First-principles data

formula  space group  case  theory  result
orthorhombic BaMgAg2Au  Imm2  -  HISS  DOS within ~0.2 eV of E_F 0.367 states/eV per atom
trigonal Sn4Si3C  P3m1  (0001) plane strained biaxially by +0.75%  HSE06  DOS within ~0.2 eV of E_F 0.071 states/eV per atom; strain energy per atom 1.339 meV per atom; mean biaxial stress (tension positive) 1.170 GPa